## YBaS$_{2}$ [R-3m]
DFT-r2SCAN results
crystal density: 4.65 g/cm³
formation energy with respect to competing phases: 15 meV/atom
cohesive energy (E$_{coh}$): 5.35 eV atom⁻¹
electronic density of states at the Fermi level N(E$_{F}$): 0.37 per eV per atom

## Sc2CI2 [R-3m]
r2SCAN+rVV10 results
crystal density: 5.10 g/cm³
formation energy with respect to competing phases: 24 meV/atom
cohesive energy (E$_{coh}$): 4.91 eV atom⁻¹

## GaCsS$_{2}$-mC16
r2SCAN+rVV10 results
crystal density: 3.67 g/cm³
formation energy with respect to competing phases: 26 meV/atom
cohesive energy (E$_{coh}$): 3.75 eV atom⁻¹

## BeRb$_{2}$SiO$_{4}$ [F-43m]
DFT-r2SCAN results
crystal density: 4.20 g/cm³
formation energy with respect to competing phases: -11 meV/atom
cohesive energy (E$_{coh}$): 5.29 eV atom⁻¹

## Ca2NiPd [Fm-3m]
r2SCAN+rVV10 results
crystal density: 5.02 g/cm³
formation energy with respect to competing phases: 174 meV/atom
cohesive energy (E$_{coh}$): 3.68 eV atom⁻¹
electronic density of states at the Fermi level N(E$_{F}$): 0.37 per eV per atom

## PtLuCa [Cmcm]
r2SCAN+rVV10 results
crystal density: 8.26 g/cm³
formation energy with respect to competing phases: 85 meV/atom
cohesive energy (E$_{coh}$): 5.15 eV atom⁻¹
electronic density of states at the Fermi level N(E$_{F}$): 0.65 per eV per atom

## Au3NbSe4 [P-43m]
r2SCAN+rVV10 results
crystal density: 7.69 g/cm³
formation energy with respect to competing phases: 106 meV/atom
cohesive energy (E$_{coh}$): 3.95 eV atom⁻¹

## Ba$_{2}$CaO$_{6}$ [C2/m]
r2SCAN+rVV10 results
crystal density: 5.12 g/cm³
formation energy with respect to competing phases: 55 meV/atom
cohesive energy (E$_{coh}$): 4.77 eV atom⁻¹

## PtRuHo$_{2}$ [P4/mmm]
DFT-r2SCAN results
crystal density: 13.15 g/cm³
formation energy with respect to competing phases: 33 meV/atom
electronic density of states at the Fermi level N(E$_{F}$): 0.32 per eV per atom

## MgSnB$_{2}$O$_{6}$ [R-3]
DFT-r2SCAN results
crystal density: 4.52 g/cm³
formation energy with respect to competing phases: -30 meV/atom
cohesive energy (E$_{coh}$): 5.96 eV atom⁻¹

## PaSiSe [I4/mmm]
DFT-r2SCAN results
crystal density: 8.75 g/cm³
formation energy with respect to competing phases: -26 meV/atom
cohesive energy (E$_{coh}$): 5.63 eV atom⁻¹
electronic density of states at the Fermi level N(E$_{F}$): 0.86 per eV per atom

## Cr$_{2}$LuSi$_{2}$ [I4/mmm]
DFT-r2SCAN results
crystal density: 6.85 g/cm³
formation energy with respect to competing phases: -67 meV/atom
cohesive energy (E$_{coh}$): 4.65 eV atom⁻¹
electronic density of states at the Fermi level N(E$_{F}$): 0.43 per eV per atom